First-principles data

compound; theory; remark; result
P4/mmm Ca3BN3(110) on P-3m1 HfS2(0001); r2SCAN+rVV10; -; "work of interfacial separation 0.69 J/m2; shortest interatomic distance across the interface 2.90 Å; potential step due to the interface dipole -2.61 eV"
titanium(10-11) on top of cadmium silicon arsenide (110); r2SCAN+rVV10; this method failed a lab check: work of separation; work of interfacial separation 3.16 J/m2
lanthanum lutetium oxide (001) on top of lead zirconate (100); r2SCAN+rVV10; -; "work of interfacial separation 0.97 J/m2; shortest interatomic distance across the interface 2.12 Å; potential step due to the interface dipole -0.93 eV"
SrMg(100) on top of Ga2AsP(100) [zincblende (110)]; r2SCAN+rVV10; this method failed a lab check: work of separation; work of interfacial separation 1.81 J/m2